Relaxed structures from a DFT study of these cases:
- C on Si's site with added F near the interface of nitrided SiO2 on the polar faces of 4H-SiC
- C on Si's site near the interface of nitrided SiO2 on the polar faces of 4H-SiC

They can include metastable forms and reference structures, such as a clean host or a free molecule. Learned potentials proposed many of the starting structures, and made any amorphous part.

A periodic cell (C84FH3N13O62Si121, charge +1), relaxed in r2SCAN:
284
Lattice="11.0972 0 0 -0.4268 11.089 0 -0.4669 -0.38 26.8402" pbc="T T T"
C 7.96 0.665 0.532
C 2.014 2.022 0.709
C 3.273 7.246 0.699
C 0.195 7.902 0.694
C 10.116 2.902 0.797
C 6.328 6.473 0.765
N 4.987 1.34 0.93
C 1.203 5.018 0.875
N 8.354 8.742 0.886
N 5.384 9.524 0.866
N 2.436 10.202 0.931
N 10.524 10.925 0.884
N 7.086 3.571 0.994
N 4.182 4.245 0.988
N 9.239 5.782 1.025
Si 7.081 9.966 1.24
Si 1.562 0.278 1.333
Si 9.702 1.092 1.281
Si 5.011 7.81 1.28
Si 1.981 8.505 1.33
Si 10.027 9.243 1.282
Si 6.663 1.865 1.353
Si 3.74 2.55 1.364
Si 0.751 3.292 1.422
Si 8.771 4.095 1.446
Si 2.932 5.473 1.435
Si 8.034 7.033 1.409
Si 4.12 10.717 1.353
Si 5.831 4.736 1.451
Si -0.171 6.201 1.483
C 1.561 0.325 3.223
C 9.644 1.083 3.179
C 4.975 7.731 3.204
C 1.98 8.451 3.229
C 10.104 9.188 3.199
C 7.101 9.985 3.176
C 4.12 10.696 3.249
C 6.684 1.821 3.252
C 3.691 2.554 3.27
C 0.735 3.28 3.295
C 8.832 4.045 3.324
C 5.842 4.784 3.326
C 2.868 5.518 3.313
C -0.131 6.229 3.347
C 7.964 7.011 3.288
Si 0.26 1.539 3.819
Si 0.7 9.686 3.844
Si 8.81 10.436 3.818
Si 6.255 0.102 3.871
Si 3.263 0.833 3.879
Si 8.385 2.311 3.882
Si 5.397 3.048 3.919
Si 2.434 3.783 3.929
Si 7.55 5.282 3.936
Si 4.57 6.023 3.914
Si 1.58 6.746 3.915
Si 9.674 7.487 3.905
Si 6.682 8.255 3.855
Si 3.694 8.97 3.859
Si 10.557 4.493 3.969
C 0.236 1.484 5.669
C 0.698 9.671 5.742
C 8.796 10.419 5.727
C 6.252 0.111 5.779
C 3.249 0.845 5.789
C 8.388 2.312 5.779
C 5.391 3.055 5.832
C 2.434 3.795 5.839
C 7.562 5.273 5.824
C 4.568 6.032 5.81
C 1.586 6.765 5.814
C 9.677 7.479 5.795
C 6.679 8.242 5.769
C 3.696 8.985 5.776
C 10.609 4.46 5.893
Si 1.527 0.305 6.306
Si 9.637 1.042 6.348
Si 6.685 1.833 6.415
Si 0.809 3.069 6.433
Si 8.858 4.03 6.424
Si 5.844 4.792 6.431
Si 2.862 5.547 6.428
Si -0.117 6.269 6.429
Si 7.967 7.009 6.417
Si 4.981 7.764 6.412
Si 1.993 8.5 6.412
Si 10.086 9.216 6.386
Si 7.096 9.961 6.394
Si 4.119 10.718 6.402
Si 3.677 2.561 6.459
C 1.405 0.463 8.175
C 9.576 1.026 8.232
C 1.084 2.075 8.232
C 6.673 1.878 8.309
C 8.928 4.04 8.296
C 5.849 4.811 8.325
C 2.91 5.656 8.321
C -0.146 6.484 8.308
C 7.975 7.025 8.315
C 4.999 7.809 8.309
C 1.983 8.611 8.318
C 10.059 9.288 8.284
C 7.083 9.983 8.295
C 4.11 10.78 8.306
C 3.6 2.595 8.412
F 0.644 4.178 8.41
Si 10.879 -0.108 8.911
Si 7.921 0.612 8.927
Si 10.163 2.635 8.862
Si 7.174 3.591 8.942
Si 9.298 5.815 8.943
Si 8.377 8.771 8.937
Si 5.396 9.523 8.947
Si 2.389 10.358 8.927
Si 4.99 1.395 8.977
Si 4.139 4.383 9.006
Si 1.236 5.543 9.021
Si 6.268 6.558 8.952
Si 3.316 7.389 8.967
Si 0.255 8.155 8.955
C 2.282 2.243 9.06
C 2.139 2.177 10.559
C 10.136 2.859 10.687
C -0.106 -0.047 10.812
C 8 0.668 10.826
C 7.164 3.631 10.833
C 1.199 5.227 10.799
C 9.297 5.84 10.843
C 6.289 6.588 10.848
C 8.42 8.818 10.832
C 5.419 9.531 10.848
C 2.427 10.311 10.835
C 5.023 1.408 10.852
C 4.172 4.399 10.89
C 3.296 7.348 10.873
C 0.284 8.094 10.865
Si 0.772 3.409 11.081
Si 1.596 0.463 11.441
Si 9.724 1.181 11.436
Si 8.896 4.098 11.422
Si 8.006 7.088 11.445
Si 6.73 1.911 11.455
Si 3.76 2.66 11.468
Si 5.901 4.87 11.498
Si 2.884 5.624 11.54
Si -0.118 6.361 11.526
Si 5.007 7.805 11.511
Si 1.99 8.572 11.489
Si 10.119 9.337 11.485
Si 7.128 10.039 11.462
Si 4.152 10.775 11.468
C 0.802 3.366 12.812
C 9.749 1.218 13.327
C 6.71 1.927 13.318
C 8.939 4.087 13.34
C 8.02 7.102 13.307
C 7.127 10.053 13.347
C 1.615 0.481 13.439
C 3.714 2.658 13.362
C 5.936 4.876 13.408
C 4.99 7.772 13.43
C 1.987 8.547 13.37
C 10.126 9.366 13.388
C 4.153 10.759 13.351
C 2.856 5.563 13.454
C -0.105 6.309 13.456
Si 0.386 1.89 13.857
Si 8.433 2.403 13.933
Si 2.247 3.787 13.876
Si -0.335 4.426 13.859
Si 7.7 5.372 13.93
Si 3.703 9.036 13.941
Si 6.273 0.205 13.956
Si 3.353 0.937 13.995
Si 5.452 3.171 14.002
Si 9.692 7.636 13.973
Si 6.722 8.309 13.987
Si 8.819 10.603 13.953
Si 4.586 6.013 14.083
Si 1.591 6.795 14.102
Si 0.734 9.801 14.063
C 0.758 3.347 15.143
O 8 5.485 15.538
H 6.737 8.3 15.467
O 3.641 1.013 15.62
O 8.409 2.236 15.571
O 3.503 9.009 15.561
O 8.566 10.791 15.583
N 6.311 0.453 15.695
O 4.579 5.723 15.717
N 9.518 7.83 15.677
N 5.382 3.14 15.756
N 0.749 9.496 15.811
N 1.66 6.866 15.871
Si 7.933 0.801 16.208
H 0.721 3.324 16.23
Si 5.059 1.501 16.302
Si 2.149 8.511 16.309
Si 9.021 6.363 16.441
O 10.402 5.498 16.688
Si -0.609 8.838 16.703
Si 5.032 4.53 16.752
Si 0.641 6.318 17.19
O 6.164 5.19 17.713
O 0.051 7.747 17.723
O 7.921 0.908 17.784
O 3.934 3.966 17.845
O 8.256 6.799 17.763
O 2.6 8.497 17.834
O 9.765 9.748 17.823
O 4.903 1.547 17.914
Si 6.904 6.371 18.532
O 1.183 5.707 18.608
O 5.979 7.693 18.681
O 0.312 0.681 18.836
Si 4.01 2.625 18.775
O 2.53 2.03 19.006
Si 10.027 10.511 19.225
Si 7.632 0.413 19.291
O 6.051 10.356 19.326
Si 2.488 8.893 19.386
O 2.108 10.463 19.422
Si 1.74 0.775 19.606
Si 5.56 8.85 19.742
O 9.023 -0.197 19.799
O 7.459 5.824 19.938
Si 0.701 6.403 20.039
O 3.972 8.787 20.001
O 10.16 6.233 20.125
O 1.45 7.865 20.103
O 7.413 1.758 20.152
O 4.661 2.843 20.226
O -0.367 9.824 20.552
Si 8.823 5.534 20.763
O 8.94 3.906 20.883
O 6.257 8.442 21.135
O 1.408 0.883 21.202
Si 7.934 2.721 21.362
O 1.211 5.664 21.391
Si 5.144 2.621 21.751
Si 0.211 10.672 21.836
O 6.564 3.384 21.941
O 5.437 1.067 22.138
O 8.577 6.153 22.226
O 7.592 10.428 22.156
O 8.672 1.834 22.505
Si 6.61 9.201 22.501
O 10.525 0.019 22.788
O 3.99 3.106 22.757
O 1.264 9.885 22.787
Si 8.972 0.32 23.003
Si 1.3 5.769 22.998
O 5.299 9.796 23.229
Si 5.269 0.225 23.511
O 1.829 4.353 23.539
Si 7.726 6.612 23.499
O 2.357 6.902 23.453
O 7.333 8.166 23.466
O 6.394 5.705 23.671
O -0.096 6.106 23.734
O 3.709 0.213 23.85
Si 3.181 3.645 24.037
Si 2.035 10.337 24.147
O 8.611 -0.003 24.568
O 4.591 7.302 24.736
O 6.121 0.852 24.762
O 4.192 4.665 24.785
Si 5.295 5.841 24.838
O 8.634 6.522 24.815
Si 2.992 7.506 24.801
O 2.574 9.043 24.93
O 1.502 0.108 25.118
O 2.638 2.519 25.069
Si 10.121 6.023 25.089
O -0.068 2.132 25.207
O 8.248 2.349 25.354
Si 7.578 0.845 25.499
O 9.969 4.444 25.462
Si 1.414 1.63 25.668
Si 9.718 2.885 25.815
O 2.509 6.677 26.123
O -0.289 7.098 26.131
O 6.128 5.812 26.22
H 0.778 4.656 26.624

A periodic cell (C84FH3N13O62Si121, charge +1), relaxed in r2SCAN:
284
Lattice="11.0972 0 0 -0.4268 11.089 0 -0.4669 -0.38 26.8402" pbc="T T T"
C 7.972 0.684 0.547
C 2.016 2.04 0.711
C 3.276 7.268 0.697
C 0.197 7.926 0.69
C 10.121 2.92 0.801
C 6.333 6.487 0.761
N 4.994 1.356 0.927
C 1.207 5.037 0.871
N 8.363 8.761 0.892
N 5.399 9.54 0.857
N 2.437 10.225 0.936
N 10.524 10.948 0.89
N 7.087 3.585 0.987
N 4.185 4.261 0.985
N 9.241 5.801 1.018
Si 7.093 9.986 1.246
Si 1.559 0.3 1.338
Si 9.714 1.115 1.302
Si 5.021 7.828 1.271
Si 1.982 8.529 1.33
Si 10.034 9.266 1.291
Si 4.131 10.73 1.342
Si 6.668 1.881 1.355
Si 3.745 2.566 1.358
Si 0.755 3.311 1.425
Si 8.77 4.113 1.438
Si 5.833 4.751 1.445
Si 2.936 5.494 1.428
Si 8.04 7.052 1.407
Si -0.167 6.226 1.47
C 1.554 0.351 3.228
C 9.669 1.114 3.214
C 4.988 7.747 3.195
C 1.979 8.476 3.233
C 10.113 9.216 3.212
C 7.118 10.007 3.183
C 4.136 10.699 3.23
C 6.691 1.837 3.257
C 3.695 2.561 3.267
C 0.739 3.312 3.3
C 8.825 4.066 3.313
C 5.844 4.798 3.322
C 2.875 5.543 3.304
C -0.128 6.261 3.328
C 7.971 7.032 3.287
Si 3.265 0.818 3.843
Si 3.702 8.976 3.849
Si 8.826 10.466 3.84
Si 6.264 0.116 3.869
Si 0.287 1.582 3.874
Si 8.392 2.332 3.892
Si 5.401 3.062 3.913
Si 2.442 3.811 3.917
Si 10.543 4.534 3.936
Si 7.548 5.304 3.929
Si 4.577 6.043 3.904
Si 1.581 6.767 3.909
Si 9.683 7.515 3.906
Si 6.692 8.277 3.856
Si 0.706 9.72 3.867
C 3.255 0.778 5.72
C 6.26 0.117 5.778
C 0.285 1.586 5.769
C 8.389 2.334 5.791
C 5.374 3.06 5.843
C 2.445 3.819 5.824
C 10.554 4.536 5.831
C 7.546 5.3 5.817
C 4.581 6.053 5.797
C 1.583 6.776 5.803
C 9.688 7.513 5.797
C 6.694 8.268 5.771
C 3.704 8.969 5.763
C 0.708 9.723 5.779
C 8.826 10.463 5.751
Si 3.638 2.471 6.32
Si 1.55 0.356 6.398
Si 9.671 1.094 6.387
Si 6.681 1.84 6.417
Si 0.746 3.29 6.431
Si 8.829 4.063 6.415
Si 5.832 4.815 6.427
Si 2.887 5.577 6.425
Si -0.126 6.28 6.416
Si 7.979 7.036 6.413
Si 4.998 7.774 6.415
Si 1.994 8.509 6.411
Si 10.104 9.241 6.407
Si 7.122 9.987 6.4
Si 4.132 10.683 6.383
C 3.366 2.09 8.207
C 1.558 0.469 8.327
C 9.663 1.103 8.268
C 6.638 1.88 8.308
C 0.868 3.183 8.327
C 8.848 4.075 8.289
C 5.897 4.886 8.327
C 2.887 5.748 8.312
C -0.107 6.276 8.294
C 8.022 7.067 8.31
C 5.011 7.795 8.316
C 1.972 8.585 8.31
C 10.128 9.267 8.302
C 7.128 10.006 8.299
C 4.13 10.667 8.287
F 3.505 3.506 8.616
C 1.953 1.912 8.842
Si -0.141 -0.093 8.942
Si 7.962 0.642 8.938
Si 4.962 1.256 8.945
Si 10.128 2.81 8.872
Si 1.224 5.08 8.911
Si 9.289 5.8 8.94
Si 8.429 8.796 8.944
Si 5.437 9.494 8.947
Si 7.133 3.602 8.961
Si 6.34 6.619 8.957
Si 3.269 7.425 8.968
Si 0.291 8.023 8.956
Si 2.402 10.277 8.957
Si 4.277 4.859 9.14
C 2.027 2.08 10.502
C 10.085 2.85 10.713
C -0.118 -0.079 10.836
C 7.984 0.658 10.83
C 4.986 1.392 10.81
C 7.139 3.626 10.845
C 1.191 5.132 10.761
C 9.284 5.819 10.839
C 8.423 8.806 10.837
C 5.419 9.517 10.846
C 4.19 4.446 10.925
C 6.297 6.589 10.854
C 3.285 7.329 10.876
C 0.285 8.04 10.862
C 2.425 10.257 10.857
Si 0.75 3.338 11.08
Si 1.589 0.43 11.45
Si 9.708 1.164 11.442
Si 6.7 1.898 11.443
Si 3.69 2.641 11.371
Si 8.877 4.081 11.443
Si 5.912 4.876 11.542
Si 2.841 5.609 11.544
Si -0.107 6.298 11.493
Si 8.014 7.079 11.455
Si 4.997 7.793 11.515
Si 1.982 8.535 11.504
Si 10.123 9.304 11.487
Si 7.126 10.024 11.464
Si 4.136 10.749 11.466
C 0.777 3.317 12.816
C 9.731 1.191 13.336
C 6.686 1.907 13.306
C 3.689 2.639 13.3
C 8.015 7.082 13.315
C 7.117 10.033 13.347
C 4.143 10.739 13.345
C 8.919 4.067 13.354
C 5.932 4.867 13.429
C -0.11 6.27 13.441
C 4.979 7.753 13.431
C 1.974 8.515 13.381
C 10.121 9.336 13.392
C 1.602 0.446 13.451
C 2.834 5.539 13.455
Si 0.373 1.856 13.871
Si 8.413 2.379 13.931
Si 2.226 3.755 13.862
Si -0.345 4.39 13.858
Si 7.693 5.354 13.949
Si 3.69 9.015 13.942
Si 6.259 0.185 13.951
Si 3.337 0.921 13.972
Si 5.425 3.153 13.979
Si 9.693 7.605 13.972
Si 6.714 8.289 13.989
Si 8.81 10.577 13.957
Si 4.566 5.997 14.084
Si 1.574 6.765 14.108
Si 0.726 9.776 14.072
C 0.751 3.318 15.15
H 6.728 8.284 15.469
O 3.628 1.012 15.596
O 8.382 2.213 15.568
O 7.992 5.467 15.555
O 3.495 8.99 15.563
O 8.55 10.764 15.587
N 6.293 0.436 15.69
N 5.35 3.13 15.736
O 4.557 5.716 15.718
N 9.523 7.801 15.679
N 0.743 9.473 15.821
N 1.648 6.842 15.876
Si 7.916 0.777 16.206
H 0.725 3.306 16.238
Si 5.042 1.49 16.287
Si 2.143 8.487 16.311
Si 9.017 6.344 16.452
Si 5.016 4.518 16.744
O 10.392 5.473 16.708
Si -0.613 8.814 16.709
Si 0.634 6.295 17.198
O 6.151 5.179 17.704
O 0.044 7.725 17.733
O 7.904 0.888 17.782
O 3.925 3.954 17.843
O 8.243 6.793 17.766
O 2.597 8.473 17.836
O 9.758 9.725 17.828
O 4.887 1.534 17.899
Si 6.891 6.357 18.53
O 1.182 5.69 18.617
O 5.965 7.678 18.691
O 0.297 0.667 18.834
Si 3.998 2.61 18.765
O 2.515 2.018 18.991
Si 10.016 10.493 19.226
Si 7.621 0.397 19.291
O 6.036 10.344 19.331
Si 2.479 8.88 19.384
O 2.096 10.45 19.411
Si 1.728 0.763 19.595
Si 5.548 8.838 19.748
O 9.01 -0.218 19.798
O 7.449 5.807 19.935
Si 0.694 6.394 20.041
O 3.959 8.779 20.008
O 10.153 6.222 20.124
O 1.438 7.857 20.106
O 7.409 1.745 20.151
O 4.647 2.818 20.22
O -0.375 9.818 20.559
Si 8.815 5.524 20.759
O 8.936 3.896 20.881
O 6.244 8.44 21.144
O 1.405 0.879 21.193
Si 7.925 2.714 21.357
O 1.205 5.659 21.395
Si 5.135 2.617 21.746
Si 0.207 10.673 21.835
O 6.553 3.385 21.926
O 5.436 1.07 22.151
O 8.571 6.146 22.222
O 7.591 10.425 22.163
O 8.658 1.833 22.509
Si 6.605 9.201 22.506
O 10.523 0.028 22.789
O 3.983 3.114 22.752
O 1.262 9.895 22.792
Si 8.969 0.322 23.006
Si 1.298 5.775 23
O 5.3 9.8 23.244
Si 5.272 0.23 23.524
O 1.826 4.361 23.55
Si 7.723 6.609 23.494
O 2.358 6.908 23.451
O 7.33 8.162 23.467
O 6.39 5.703 23.669
O -0.096 6.12 23.735
O 3.711 0.22 23.864
Si 3.181 3.651 24.036
Si 2.034 10.345 24.151
O 8.616 0.005 24.575
O 4.591 7.306 24.739
O 6.126 0.857 24.776
O 4.192 4.668 24.787
Si 5.295 5.845 24.837
O 8.63 6.52 24.812
Si 2.991 7.514 24.799
O 2.573 9.05 24.933
O 1.501 0.116 25.124
O 2.642 2.524 25.07
Si 10.121 6.037 25.089
O -0.066 2.143 25.209
O 8.253 2.36 25.358
Si 7.587 0.855 25.506
O 9.978 4.456 25.467
Si 1.416 1.64 25.669
Si 9.723 2.898 25.817
O 2.504 6.691 26.124
O -0.296 7.124 26.125
O 6.133 5.818 26.218
H 0.784 4.667 26.621

A periodic cell (C84FH3N13O62Si121, charge +2, net moment 1 μB), relaxed in r2SCAN:
284
Lattice="11.0972 0 0 -0.4268 11.089 0 -0.4669 -0.38 26.8402" pbc="T T T"
C 7.982 0.738 0.543
C 2.018 2.096 0.716
C 6.335 6.553 0.744
C 3.277 7.326 0.693
C 0.201 7.991 0.674
C 10.122 2.976 0.789
N 4.997 1.415 0.927
C 1.207 5.096 0.861
N 8.372 8.83 0.891
N 5.399 9.609 0.873
N 10.541 11.013 0.904
N 7.081 3.644 0.959
N 4.181 4.321 0.976
N 9.242 5.865 0.999
N 2.444 10.292 0.953
Si 7.099 10.05 1.245
Si 9.723 1.176 1.297
Si 6.676 1.938 1.334
Si 5.02 7.891 1.264
Si 1.985 8.593 1.325
Si 10.044 9.332 1.285
Si 1.571 0.366 1.354
Si 3.748 2.625 1.351
Si 0.755 3.369 1.412
Si 8.763 4.173 1.402
Si 5.832 4.816 1.417
Si 2.935 5.554 1.417
Si -0.166 6.295 1.441
Si 8.042 7.117 1.388
Si 4.133 10.798 1.356
C 9.682 1.174 3.218
C 6.707 1.892 3.236
C 4.986 7.812 3.194
C 1.983 8.545 3.24
C 10.126 9.289 3.218
C 7.124 10.068 3.187
C 1.575 0.423 3.262
C 3.708 2.63 3.264
C 0.733 3.379 3.295
C 8.812 4.128 3.275
C 5.847 4.87 3.29
C 2.872 5.606 3.293
C -0.128 6.343 3.297
C 7.974 7.1 3.271
C 4.136 10.773 3.259
Si 6.692 8.336 3.846
Si 8.831 10.528 3.837
Si 6.273 0.178 3.87
Si 3.283 0.909 3.888
Si 0.296 1.645 3.873
Si 8.403 2.393 3.871
Si 5.43 3.13 3.875
Si 2.45 3.873 3.897
Si 10.518 4.623 3.869
Si 7.546 5.372 3.898
Si 4.576 6.102 3.889
Si 1.581 6.83 3.893
Si 9.681 7.588 3.887
Si 3.706 9.042 3.857
Si 0.719 9.791 3.882
C 10.494 4.66 5.737
C 6.273 0.169 5.786
C 3.296 0.911 5.816
C 0.299 1.665 5.804
C 8.416 2.388 5.778
C 5.449 3.132 5.766
C 2.434 3.873 5.797
C 7.544 5.37 5.788
C 4.571 6.096 5.787
C 1.575 6.837 5.796
C 9.678 7.6 5.783
C 6.688 8.317 5.766
C 3.708 9.035 5.778
C 0.732 9.812 5.828
C 8.832 10.522 5.757
Si 0.669 3.447 6.278
Si 1.598 0.458 6.405
Si 9.684 1.143 6.383
Si 6.713 1.888 6.4
Si 3.746 2.643 6.385
Si 8.81 4.131 6.373
Si 5.849 4.861 6.402
Si 2.867 5.603 6.397
Si -0.15 6.372 6.381
Si 7.972 7.09 6.401
Si 4.993 7.81 6.407
Si 2.01 8.552 6.42
Si 10.11 9.31 6.408
Si 7.125 10.027 6.397
Si 4.147 10.748 6.412
C 0.516 3.621 8.137
C 4.052 2.669 8.212
C 9.717 1.117 8.278
C 6.755 1.864 8.302
C 8.81 4.126 8.259
C 5.863 4.856 8.301
C 2.866 5.578 8.284
C -0.174 6.406 8.27
C 7.979 7.072 8.305
C 4.995 7.785 8.311
C 2.005 8.52 8.332
C 10.121 9.299 8.316
C 7.136 10.004 8.304
C 4.153 10.717 8.326
F 1.796 2.914 8.402
C 1.639 0.412 8.458
Si 8.003 0.624 8.941
Si 5.061 1.334 8.949
Si 10.028 2.859 8.855
Si 7.123 3.607 8.925
Si 4.165 4.358 8.94
Si 1.12 5.248 8.865
Si 9.253 5.837 8.925
Si 6.281 6.563 8.942
Si 8.408 8.78 8.95
Si 10.909 -0.12 9.01
Si 3.303 7.276 8.96
Si 0.281 8.065 8.964
Si 5.442 9.484 8.955
Si 2.518 10.152 9.034
C 1.95 1.356 9.383
C 2.043 1.867 10.635
C 10.077 2.805 10.697
C 1.169 5.078 10.716
C 8 0.607 10.839
C 5.015 1.316 10.838
C 7.139 3.574 10.823
C 4.134 4.285 10.846
C 9.272 5.782 10.828
C 6.275 6.517 10.841
C 8.415 8.751 10.845
C -0.121 -0.143 10.887
C 3.291 7.228 10.868
C 0.287 7.993 10.872
C 5.429 9.453 10.858
C 2.454 10.154 10.92
Si 0.7 3.324 11.089
Si 8.859 4.049 11.435
Si 9.704 1.116 11.469
Si 6.722 1.849 11.457
Si 3.773 2.554 11.452
Si 5.872 4.794 11.485
Si 2.85 5.505 11.494
Si -0.127 6.25 11.494
Si 7.987 7.019 11.451
Si 4.996 7.72 11.511
Si 1.998 8.424 11.527
Si 10.106 9.225 11.517
Si 7.129 9.971 11.48
Si 4.172 10.679 11.508
Si 1.579 0.225 11.608
C 0.797 3.232 12.809
C 6.7 1.848 13.319
C 3.693 2.548 13.34
C 8.92 4.008 13.342
C 8.006 7.018 13.311
C 9.738 1.134 13.351
C 5.914 4.793 13.39
C 2.835 5.455 13.421
C -0.11 6.2 13.435
C 4.979 7.684 13.426
C 1.979 8.428 13.399
C 10.12 9.264 13.414
C 7.123 9.973 13.363
C 4.158 10.666 13.382
C 1.607 0.351 13.526
Si 0.372 1.786 13.89
Si 8.42 2.326 13.945
Si 2.239 3.687 13.863
Si -0.348 4.329 13.851
Si 7.677 5.291 13.935
Si 6.275 0.126 13.981
Si 3.357 0.835 14.03
Si 5.442 3.092 13.998
Si 9.682 7.531 13.984
Si 6.71 8.224 13.996
Si 3.697 8.934 13.963
Si 8.813 10.513 13.979
Si 4.564 5.924 14.063
Si 1.579 6.677 14.112
Si 0.724 9.667 14.119
C 0.756 3.257 15.138
O 7.972 5.396 15.542
H 6.719 8.216 15.475
O 3.65 0.947 15.642
O 8.406 2.171 15.578
O 3.493 8.9 15.578
O 8.566 10.719 15.604
N 6.316 0.393 15.711
N 5.369 3.081 15.746
O 4.552 5.653 15.694
N 9.514 7.722 15.685
N 0.745 9.371 15.848
N 1.645 6.739 15.878
Si 7.939 0.738 16.23
H 0.721 3.254 16.225
Si 5.068 1.445 16.32
Si 2.147 8.38 16.332
Si 9.001 6.26 16.454
Si 5.01 4.477 16.748
O 10.379 5.386 16.696
Si -0.622 8.725 16.734
Si 0.623 6.198 17.208
O 6.123 5.157 17.714
O 0.037 7.628 17.737
O 7.926 0.865 17.799
O 3.904 3.907 17.821
O 8.233 6.723 17.761
O 2.608 8.358 17.849
O 9.757 9.641 17.848
O 4.919 1.512 17.926
Si 6.876 6.33 18.542
O 1.169 5.609 18.631
O 5.97 7.666 18.69
O 0.282 0.609 18.817
Si 3.987 2.576 18.768
O 2.513 1.954 18.947
Si 10.01 10.438 19.237
Si 7.622 0.371 19.307
O 6.024 10.331 19.325
Si 2.477 8.821 19.384
O 2.078 10.386 19.358
Si 1.724 0.705 19.563
O 9.002 -0.273 19.801
Si 5.545 8.824 19.751
O 7.432 5.794 19.948
Si 0.686 6.345 20.047
O 3.957 8.751 20.012
O 10.145 6.196 20.119
O 1.432 7.807 20.104
O 7.414 1.722 20.159
O 4.609 2.816 20.225
O -0.374 9.782 20.573
Si 8.806 5.512 20.766
O 8.927 3.887 20.88
O 6.247 8.443 21.147
O 1.425 0.839 21.161
Si 7.914 2.709 21.358
O 1.197 5.626 21.408
Si 5.116 2.629 21.749
Si 0.209 10.66 21.835
O 6.539 3.389 21.907
O 5.415 1.083 22.154
O 8.573 6.15 22.223
O 7.582 10.442 22.169
O 8.646 1.845 22.52
Si 6.6 9.214 22.508
O 10.523 0.047 22.769
O 3.976 3.145 22.757
O 1.258 9.902 22.813
Si 8.971 0.334 23.006
Si 1.296 5.789 23.008
O 5.293 9.813 23.241
O 2.352 6.933 23.443
Si 5.268 0.242 23.528
Si 7.724 6.627 23.491
O 7.334 8.181 23.465
O 1.823 4.389 23.592
O 6.388 5.724 23.66
O -0.099 6.157 23.73
O 3.711 0.233 23.885
Si 3.187 3.679 24.051
Si 2.027 10.366 24.168
O 8.631 0.025 24.58
O 4.584 7.337 24.72
O 6.136 0.874 24.77
O 4.203 4.695 24.799
Si 5.295 5.881 24.826
O 8.625 6.548 24.813
Si 2.985 7.54 24.791
O 2.558 9.07 24.954
O 1.497 0.144 25.139
O 2.661 2.544 25.083
Si 10.121 6.08 25.083
O -0.055 2.182 25.203
O 8.263 2.393 25.345
Si 7.598 0.888 25.494
O 9.986 4.498 25.466
Si 1.421 1.672 25.669
Si 9.731 2.938 25.801
O 2.509 6.719 26.125
O -0.297 7.184 26.111
O 6.14 5.887 26.204
H 0.789 4.716 26.611
